Calculations on the reaction Si-H* + Ru(PhEt)(Et-chd) → Si-Ru(Et-chd)(PhEt·H)* (Ru(PhEt)(Et-chd) = (1-ethyl-1,4-cyclohexadiene)(ethylbenzene)ruthenium) on α-cristobalite SiO₂(101) slab with 4.9 Si-H terminations per nm² of surface (1.63 nm² surface unit cell) with rev-vdW-DF2//r2SCAN+rVV10 (remark: r2SCAN+rVV10 missed its lab check on barriers; a lower path may exist) yield an activation barrier (from the adsorbed state) of 1.54 eV, a transition-state energy (relative to the separated reactants) of 0.94 eV and a largest barrier from a minimum on the path itself of 1.57 eV.
Calculations on the reaction N-H* + Ru(tmm)(CO)3 → N-Ru(CO)3(tmm·H)* (Ru(tmm)(CO)3 = tricarbonyl(trimethylenemethane)ruthenium) on amine-functionalized monoclinic HfO₂(001) bearing 3.8 bridging NH₂ and 3.8 bridging OH groups per square nanometer (1.06 nm² surface unit cell) with optB88-vdW//r2SCAN+rVV10 (remark: r2SCAN+rVV10 missed its lab check on barriers; a lower, reacted state exists; the slab has a lower form) yield an activation barrier (from the adsorbed state) of 1.59 eV.
Calculations on the reaction MoCl5 → MoCl4* + Cl* on hydroxyl-covered hexagonal La₂O₃(0001) (OH coverage 10.0 nm⁻²) (1.20 nm² surface unit cell) with optB88-vdW//r2SCAN+rVV10 (remark: r2SCAN+rVV10 missed its lab check on barriers; a higher saddle may lie on the way; a lower path may exist; includes a rearrangement of the surface; other bonds change too; the slab has a lower form; the surface has many forms, and lower ones may exist) yield an activation barrier (from the adsorbed state) of 0.31 eV.
With r2SCAN+rVV10, we obtain for the reaction [C5H14NSi]* + Ru(dmpd)2 → dmpd* + [C5H14NSi]Ru(dmpd)* (Ru(dmpd)2 = bis(2,4-dimethylpentadienyl)ruthenium) at a full inhibitor layer of (dimethylamino)trimethylsilane (bound by SiMe3(NMe2) → SiC5H14N* + ½ H2; 1.9 per nm²) on pristine Ru(0001) (1.57 nm² surface unit cell) (remark: not checked against measurements; from a constrained structure, not a true saddle) an activation barrier (from the adsorbed state) of 3.93 eV.
Calculations on the reaction Ru(cymene)(chd) → Ru(cymene)* + chd* (Ru(cymene)(chd) = (1,3-cyclohexadiene)(p-cymene)ruthenium) at a full inhibitor layer of aniline (bound by aniline → C6H6N* + ½ H2; 4.5 per nm²), less one molecule per cell, on bare TiN(100) surface (1.78 nm² surface unit cell) with optB88-vdW//r2SCAN+rVV10 (remark: not checked against measurements; a structure isn't fully relaxed; from a constrained structure, not a true saddle; its electronic state is in doubt; the inhibitors move aside, over an unknown barrier) yield an activation barrier (from the adsorbed state) of 5.66 eV.
Calculations on the reaction MoO2Br2 → MoO2Br* + Br* (with one of the surface's O pulled off it and onto the Mo in the product's settled form) on native oxide of Co metal (wurtzite CoO(0001) model, 5.7 bridging OH groups per nm²) (1.40 nm² surface unit cell) with rev-vdW-DF2//r2SCAN+rVV10 (remark: r2SCAN+rVV10 missed its lab check on barriers; a lower path may exist; an unconfirmed saddle; includes a rearrangement of the surface; this method nearly closes the oxide's gap) yield an activation barrier (from the adsorbed state) of 0.97 eV.
With rev-vdW-DF2//r2SCAN+rVV10, we obtain for the reaction Ru(dmpd)* + H2 → RuH* + Hdmpd on β-Si3N4(0001) with 6.0 OH and 6.0 NH per nm², carrying the product of O-H* + Ru(dmpd)2 → O-Ru(dmpd)* + Hdmpd (1.50 nm² surface unit cell) (remark: not checked against measurements; a spin crossing wasn't calculated; the precursor's own reaction is doubtful; the saddle may be that of another motion; the slab has a lower form) an activation barrier (from the adsorbed state) of 0.41 eV and a transition-state energy (relative to the separated reactants) of 0.21 eV.
Calculations on the reaction Mo(CO)2(NO)* + H2 → Mo(CO)(NO)(H2)* + CO on amorphous WO3 with 4.1 OH per nm² (a model of tungsten's native oxide), carrying the product of O-H* + Mo(MeCp)(CO)2(NO) → O-Mo(CO)2(NO)* + MeCpH (1.46 nm² cell) with rev-vdW-DF2//r2SCAN+rVV10 (remark: not checked against measurements; an approximate top, which may be no true saddle; includes a rearrangement of the surface; one patch of a glass that a learned potential made; the precursor's own reaction is doubtful) yield an activation barrier (from the adsorbed state) of 1.50 eV.
With optB88-vdW//r2SCAN+rVV10, we obtain for the reaction MoOCl3* + H2 → MoHCl3(OH)* on amorphous MoO3 with 4.1 OH per nm² (a model of molybdenum's native oxide), carrying the product of MoOCl4 → MoOCl3* + Cl* (1.46 nm² cell) (remark: not checked against measurements; one patch of a glass that a learned potential made; the precursor's own reaction is doubtful) an activation barrier (from the adsorbed state) of 2.27 eV, a transition-state energy (relative to the separated reactants) of 2.24 eV and a reaction energy (from the separated reactants to the adsorbed products) of 1.15 eV.
With optB88-vdW//r2SCAN+rVV10, we obtain for the reaction MoO2Br* + H2 → MoHO2* + HBr on amorphous Al₂O₃ at 7.2 OH per nm² with surface O-MoO₂Br* formed via O-H* + MoO₂Br₂ → O-MoO₂Br* + HBr (1.11 nm² surface unit cell) (remark: not checked against measurements; one patch of a glass that a learned potential made; the slab has a lower form) an activation barrier (from the adsorbed state) of 1.71 eV, a transition-state energy (relative to the separated reactants) of 1.58 eV, a reaction energy (from the separated reactants to the adsorbed products) of 1.09 eV, a reaction energy (from the separated reactants to the separated products) of 1.47 eV and a desorption energy of the gaseous product of 0.38 eV.
Calculations on the reaction O-H* + RuCp2 → O-Ru(C5H5)* + CpH (RuCp2 = bis(cyclopentadienyl)ruthenium) on hydroxylated wurtzite ZnO(0001), with 5.6 bridging OH per nm² (1.08 nm² cell) with HSE06-D3(BJ)//r2SCAN+rVV10 (remark: r2SCAN+rVV10 missed its lab check on barriers; the polar slab has an unscreened field) yield an activation barrier (from the adsorbed state) of 2.06 eV and a transition-state energy (relative to the separated reactants) of 1.23 eV.
With rev-vdW-DF2//r2SCAN+rVV10, we obtain for the reaction Mo(PhEt)2 → Mo(PhEt)* + PhEt* (Mo(PhEt)2 = bis(ethylbenzene)molybdenum) on bare Co(0001) (1.47 nm² cell) (remark: r2SCAN+rVV10 missed its lab check on barriers; from a constrained structure, not a true saddle; the adsorbed molecule has a nearly broken bond) an activation barrier (from the adsorbed state) of 0.20 eV.
With optB88-vdW//r2SCAN+rVV10, we obtain for the reaction Ir(MeCp)(chd) → C12H14Ir* + H* (by C-H scission; Ir(MeCp)(chd) = (1,3-cyclohexadiene)(methylcyclopentadienyl)iridium) on pristine Cu(111) (0.88 nm² surface unit cell) (remark: r2SCAN+rVV10 missed its lab check on barriers) an activation barrier (from the adsorbed state) of 1.20 eV and a transition-state energy (relative to the separated reactants) of 0.38 eV.
Calculations on the reaction Mo(C6H6)* + H2 → Mo(H2)* + C6H6 (with the co-reactant's H-H bond parted) on AlN(0001), with NH2 on three in four of the top Al atoms and NH3 on the rest, carrying the product of Mo(C6H6)2 → Mo(C6H6)* + C6H6 (1.00 nm² surface unit cell) with r2SCAN+rVV10 (remark: not checked against measurements; a lower path may exist; from a constrained structure, not a true saddle; its electronic state is in doubt; the polar slab has an unscreened field; the precursor's own reaction is doubtful) yield an activation barrier (from the adsorbed state) of 1.12 eV and a transition-state energy (relative to the separated reactants) of 1.07 eV.
Calculations on the reaction C2H5* → C2H4 + H* at a full inhibitor layer of iodoethane (bound by EtI → C2H5* + I*; 2.6 per nm²) on pristine Mo(110) (1.54 nm² surface unit cell) with r2SCAN+rVV10 (remark: this method missed its lab check on layers' densities and losses) yield an activation barrier of 0.31 eV, a reaction energy (to the adsorbed products) of -0.01 eV, a reaction energy (to the separated products) of 1.22 eV and a desorption energy of the gaseous product of 1.23 eV.
Calculations on the reaction HfCp(OMe)3 → C8H13HfO3* + H* (by C-H scission, on the surface's metal atoms; HfCp(OMe)3 = (cyclopentadienyl)trimethoxohafnium) on bare cubic TaN(100), distorted (1.54 nm² cell) with r2SCAN+rVV10 (remark: this method missed its lab check on barriers; a structure isn't fully relaxed; the ideal slab's distortion is peculiar to this cell) yield an activation barrier (from the adsorbed state) of 1.32 eV and a transition-state energy (relative to the separated reactants) of -3.26 eV.
Calculations on the reaction MoO2Cl2 → MoOCl2* + O* on pristine Rh(111) (0.99 nm² surface unit cell) with optB88-vdW//r2SCAN+rVV10 (remark: r2SCAN+rVV10 missed its lab check on barriers; its electronic state is in doubt; r2SCAN+rVV10's magnetism here may be an artefact) yield an activation barrier (from the adsorbed state) of 0.74 eV and a transition-state energy (relative to the separated reactants) of -1.05 eV.
With ωB97M-V//r2SCAN+rVV10, we obtain for the reaction Ge-H* + HfCl4 → Ge-HfCl3* + HCl on Ge(100)-(2×1), with one H on each dimer atom (1.28 nm² cell) (remark: r2SCAN+rVV10 missed its lab check on barriers) an activation barrier (from the adsorbed state) of 1.71 eV and a transition-state energy (relative to the separated reactants) of 1.04 eV.
With r2SCAN+rVV10, we obtain for the reaction Si-H* + Hf(MeCp)2Me(OMe) → Si-Me* + HfH(MeCp)2(OMe) (Hf(MeCp)2Me(OMe) = methoxo(methyl)bis(methylcyclopentadienyl)hafnium) on H-terminated Si(110) (one H per top-layer Si atom) (1.25 nm² surface unit cell) (remark: this method missed its lab check on barriers) an activation barrier (from the adsorbed state) of 2.04 eV and a transition-state energy (relative to the separated reactants) of 1.47 eV.
With r2SCAN+rVV10, we obtain for the reaction Si-H* + Hf(NEtMe)4 → Si-Hf(NEtMe)3* + HNEtMe (Hf(NEtMe)4 = tetrakis(ethylmethylamido)hafnium) on fully H-covered 4H-SiC(0001) with one adatom on each top Si site (1.56 nm² surface unit cell) (remark: this method missed its lab check on barriers; a lower path may exist; on the hexagonally stacked one of this polytype's two terraces; the saddle may be that of another motion) an activation barrier (from the adsorbed state) of 1.67 eV and a transition-state energy (relative to the separated reactants) of 1.02 eV.
With RPBE//r2SCAN+rVV10, we obtain for the reaction RuCp2 → Ru(C5H5)* + C5H5* (RuCp2 = bis(cyclopentadienyl)ruthenium) on (2×1) oxygen-covered W(110) surface (½ ML in threefold sites) (1.13 nm² surface unit cell) (remark: r2SCAN+rVV10 missed its lab check on barriers; a lower path may exist; the saddle may be that of another motion) an activation barrier (from the adsorbed state) of 2.46 eV and a transition-state energy (relative to the separated reactants) of 2.81 eV.
Calculations on the reaction O-H* + Mo(MeCp)(CO)2(NO) → O-Mo(CO)2(NO)* + MeCpH (Mo(MeCp)(CO)2(NO) = dicarbonyl(methylcyclopentadienyl)(nitrosyl)molybdenum) on amorphous Ta2O5 with 4.7 OH per nm² (1.27 nm² cell) with HSE06-D3(BJ)//r2SCAN+rVV10 (remark: r2SCAN+rVV10 missed its lab check on barriers; one patch of a glass that a learned potential made; the slab has a lower form) yield an activation barrier (from the adsorbed state) of 1.45 eV and a transition-state energy (relative to the separated reactants) of -0.08 eV.